wolframite-type MnMoO4; r2SCAN; theoretical band gap 1.21 eV
cubic ordered Mg0.125Cd0.875Te (space group F-43m, no. 216); HSEsol; theoretical band gap 1.67 eV
Rb2ZrTe3 (space group P21/c); G0W0 with spin-orbit coupling; theoretical band gap 0.93 eV
orthorhombic MgAlON (space group Pca21, no. 29); HSE06; theoretical band gap 4.34 eV
orthorhombic Rb2MgTe2 (space group Ibam, no. 72); HSE06; theoretical band gap 3.01 eV
PbBrCl (space group Pnma); HSE06; theoretical band gap 4.34 eV
tetragonal Ag2CdSnTe4 (space group I-4, no. 82); HSE06; theoretical band gap 0.81 eV
cubic ordered RhIn0.75Ga0.25 (space group Im-3m, no. 229); r2SCAN+rVV10; theoretical band gap 0.00 eV
tetragonal BeGeAs2 (space group I-42d, no. 122); DD-r2SCANH with spin-orbit coupling; theoretical band gap 1.21 eV
TlFeF6 (space group R-3); HSE06; theoretical band gap 4.27 eV
ferroelectric LiTaO3 (space group R3c, no. 161); DD-r2SCANH with spin-orbit coupling; theoretical band gap 6.09 eV [experiment: band gap = 4.7 eV]
Cu2GaAlSe4 (space group I-4); HSE06; theoretical band gap 1.79 eV [experiment: CuAl0.5Ga0.5Se2 (alloy): band gap = 2.21 eV (single crystal, 10 K, from A exciton series, wavelength-modulated reflectivity)]